DFT results

When CaHfAsBr (Pmm2) is calculated with r2SCAN meta-GGA, the near-Fermi-level density of states (DOS, window half-width ≈ 0.2 eV) is 0.615 states/eV per atom and the average electron speed at the Fermi level is 5.613 10⁵ m/s.